Mo4W4Nb3, (100)-cut slab, about 14 Å thick (on the ordered crystal's own axes)
functional: DFT-PBEsol
DOS within ~0.2 eV of EF: 0.607 states/eV per atom